DFT results

According to r2SCAN on r2SCAN+rVV10 geometries, a surface Ru atom (bonded to H and 9 Ru, and to C of the adsorbate; level with the adsorbate-free surface's top heavy atom; one of 4 alike) beside intact adsorbed RuCp2 on pristine Ru(0001) (0.99 nm⁻² coverage) (remark: partly dissociated, with a bond stretched by over 18%; at best metastable, as a reacted form is lower) has a Q_Bader of Ru (ground state) of 0.05 e, a net Bader charge of the core-ionized ruthenium atom, core-hole charge included of -0.24 e and a spread of initial-state Ru 3d5/2 binding-energy shifts over like sites (maximum minus minimum) of 0.06 eV. At the r2SCAN on r2SCAN+rVV10 geometries level, a surface Ru atom (bonded to 6 Al and 4 Ru, and to 3 C and Ru of the adsorbate; 0.4 Å above the adsorbate-free surface's top heavy atom) beside intact adsorbed Ru(EtCp)2 on bare (110) face of RuAl (1.00 nm⁻² coverage) (remark: partly dissociated, with a bond stretched by over 18%; at best metastable, as a reacted form is lower) shows a Q_Bader of Ru (ground state) of -1.00 e and a net Bader charge of the core-ionized ruthenium atom, core-hole charge included of -0.99 e.